DFT results

HSE06 run on monoclinic ZrO2 (space group P21/c), Sr on Zr's site next to a vacancy of O, charge +1, spin 1/2, on the O site with 3 Zr at a mean 2.09 Å, about C1 symmetry, nucleus: Zr with 7 O at 2.02 to 2.38 Å, 2.34 Å from the atom with the most spin (remark: this charge is never the stable one; the isotropic part is numerically unsure by about 3 MHz; the isotropic part lacks core polarization) finished: ⁹¹Zr hyperfine interaction tensor eigenvalue closest to zero = 9.54 MHz, ⁹¹Zr hyperfine interaction tensor eigenvalue of second-largest magnitude = 12.1 MHz, zirconium-91 principal hyperfine coupling (largest in magnitude) = 12.5 MHz